Sc5Mg2Pd2Au (P4/mbm, #127) was studied in r2SCAN, where its E_form equals -0.6 eV per atom.
Within r2SCAN, NiPd4Pt2 (Cmmm) is found to have an E_form of 0.0 eV per atom.
Within r2SCAN, La6Ag2AuC (P2_1/c, #14) is found to have an E_form of -0.3 eV per atom.
Within r2SCAN, Pt3Si4 (C2/m, #12) is found to have an E_form of -0.5 eV per atom.
Within r2SCAN, Y6Fe2Pd (Immm) is found to have an E_form of -0.1 eV per atom.
Within r2SCAN+rVV10, C18H14Cl2N2O2 (P-1, #2) is found to have an E_form of -0.1 eV per atom.
K3TlMn2Cl9 (P-3m1, #164) was studied in r2SCAN+U+rVV10, where its E_form equals -1.7 eV per atom.
Within r2SCAN, ScPdAu4 (C2/m, #12) is found to have an E_form of -0.5 eV per atom.
Ni2ZnGa2 (P-3m1, #164) was studied in r2SCAN, where its E_form equals -0.3 eV per atom.
Ag3Au4Ga (I4/mmm) was studied in r2SCAN, where its E_form equals -0.1 eV per atom.
Within r2SCAN, Ti5RhPt2 (P-4m2) is found to have an E_form of -0.8 eV per atom.
Ag3Zn4 (P6_3/m, #176) was studied in r2SCAN, where its E_form equals 0.0 eV per atom.
CaAu6Ge2 (P4/mmm, #123) was studied in r2SCAN, where its E_form equals -0.3 eV per atom.
Within r2SCAN+rVV10, Ba2AgO2Br (R-3m, #166) is found to have an E_form of -2.2 eV per atom.
Within r2SCAN, Li3Ce3TiS8 (R-3m, #166) is found to have an E_form of -1.9 eV per atom.
Within r2SCAN, MgCu8In3 (R3m) is found to have an E_form of -0.1 eV per atom.